Computed values

Task: estimate the HSE06 result for Ir on a lattice site in cubic diamond (carbon) (most favourable atomic arrangement for each defect charge) (remark: it may have changed its form).
Answer: change in formation energy at +2% biaxial strain in the (001) plane in the most favourable orientation (charge -1, Fermi level at the valence band top) -1838 meV

Task: estimate the HSE06 result for the complex formed by a B-on-Ge substitution and the H interstitial in zinc blende Si0.5Ge0.5 (ordered alloy, lowest-energy configuration for each charge state) (remark: the pair may not be bound; a charge isn't stable at this strain; not checked against measurements).
Answer: change in formation energy at +2% biaxial strain in the (001) plane in the most favourable orientation (charge -2, Fermi level at the valence band top) -124 meV